Calculated properties

formula, space group, case, method, result
ZnBe2O3, Cmc2_1, -, DFT-r2SCAN, formation energy -2.5 eV/atom
monoclinic Gd2O3, C2/m, (40-1) surface, r²SCAN+rVV10, surface energy 1.3 J/m2
AlZr3Si2Se2S, Pmmn, -, DFT-r2SCAN, formation energy -1.2 eV/atom
CaBe2N2, I4/mcm, Vac(N)[0], DFT-r2SCAN, change of the net moment by a vacancy 0.00 μB